Simulation summary

compound & space group & system & functional & remark & substitution energy [eV] \\
\hline
ordered In$_{0.5}$Ga$_{0.5}$Se & No. 156 & Fe-for-Ga substitution (site 1 of 2), 1 in 8 & PBE+D3(BJ) & doubtful & 1.72 \\
WHf$_{3}$Se$_{8}$ & No. 25 & Br-for-Se substitution (site 2 of 4), 1 in 16 & PET-MAD-S 1.6 (machine-learned potential) & doubtful: it includes the strain energy of another functional's geometry & -0.59 \\
CuInSSe & R3m & Sn substituting for In, 1 in 7 & PET-MAD-S 1.6 (machine-learned potential) & - & 1.50 \\
ordered Mg$_{2}$Si$_{0.25}$Ge$_{0.75}$ & No. 221 & In-for-Mg substitution, 1 in 16 & PBE & doubtful & 0.82 \\
Zr$_{2}$CN & No. 166 & S-for-N substitution, 1 in 7 & optB88-vdW & doubtful: it includes the strain energy of another functional's geometry & 1.86 \\
ordered Sn$_{0.25}$Si$_{0.25}$Ge$_{0.5}$ & No. 160 & In-for-Si substitution (site 2 of 2), 1 in 8 & PET-MAD-S 1.6 (machine-learned potential) & - & -0.05 \\
SrMg$_{2}$Sb$_{2}$ & No. 164 & Ag-for-Mg substitution, 1 in 12 & PET-OMat-S (machine-learned potential) & - & 1.06 \\
AgO$_{4}$I & No. 121 & S-for-I substitution, 1 in 4 & PBE+D3(BJ) & - & -4.25 \\
Cd$_{4}$ZnS$_{3}$Se$_{2}$ & No. 8 & As-for-S substitution (site 1 of 3), 1 in 9 & PBEsol & - & 2.29 \\
GaAl$_{2}$P$_{3}$ & No. 44 & Si-for-P substitution (next to 2 Al and 2 Ga), 1 in 15 & PBEsol & - & 2.26 \\
InGa3Al2N6 & Pm & Sc substituting for Al (site 2 of 2), 1 in 4 & LAK & doubtful: it includes the strain energy of another functional's geometry & -0.13 \\
SiO2 & P1 & F substituting for O (site 1 of 8), 1 in 16 & LDA & doubtful: it includes the strain energy of another functional's geometry & 2.98 \\